Calculated properties

Q: What does r2SCAN+U give for Sr3Cr2MoO9 (space group P-3m1)?
A: The mean atoms-in-molecules (AIM) charge on Sr is 1.63 e, the mean atoms-in-molecules (AIM) charge on Cr is 1.90 e, the mean atoms-in-molecules (AIM) charge on Mo is 2.85 e and the mean atoms-in-molecules (AIM) charge on O is -1.28 e.

Q: What does r2SCAN give for HfZrNi2Cu2Al2 (space group P-4m2)?
A: The mean atoms-in-molecules (AIM) charge on Hf is 1.51 e, the mean atoms-in-molecules (AIM) charge on Zr is 1.48 e, the mean atoms-in-molecules (AIM) charge on Ni is -1.48 e, the mean atoms-in-molecules (AIM) charge on Cu is -1.07 e and the mean atoms-in-molecules (AIM) charge on Al is 1.05 e.

Q: What does r2SCAN give for monoclinic Dy2 O1 S2 (space group P21/c, no. 14)?
A: The mean atoms-in-molecules (AIM) charge on Dy is 2.05 e, the mean atoms-in-molecules (AIM) charge on O is -1.41 e and the mean atoms-in-molecules (AIM) charge on S is -1.34 e.

Task: estimate the r2SCAN+U result for rhombohedral K1 O8 P2 U1 (space group R-3, no. 148).
Answer: mean atoms-in-molecules (AIM) charge on K 0.92 e, mean atoms-in-molecules (AIM) charge on U 3.03 e, mean atoms-in-molecules (AIM) charge on P 3.86 e and mean atoms-in-molecules (AIM) charge on O -1.46 e

Task: estimate the r2SCAN result for CaAlIO6 (space group P-31c).
Answer: mean atoms-in-molecules (AIM) charge on Ca 1.69 e, mean atoms-in-molecules (AIM) charge on Al 2.59 e, mean atoms-in-molecules (AIM) charge on I 3.67 e and mean atoms-in-molecules (AIM) charge on O -1.32 e

Q: What does r2SCAN give for Ti2CoNi9 (space group P4/mmm)?
A: The mean atoms-in-molecules (AIM) charge on Ti is 1.45 e, the mean atoms-in-molecules (AIM) charge on Co is 0.27 e and the mean atoms-in-molecules (AIM) charge on Ni is -0.35 e.

Task: estimate the r2SCAN result for orthorhombic B6 Ru1 Zr2 (space group Pbam, no. 55).
Answer: mean atoms-in-molecules (AIM) charge on Zr 1.78 e, mean atoms-in-molecules (AIM) charge on Ru -0.07 e and mean atoms-in-molecules (AIM) charge on B -0.58 e

Task: estimate the r2SCAN result for SrMg8Al4 (space group I4/mmm).
Answer: mean atoms-in-molecules (AIM) charge on Sr 1.23 e and mean atoms-in-molecules (AIM) charge on Al -2.48 e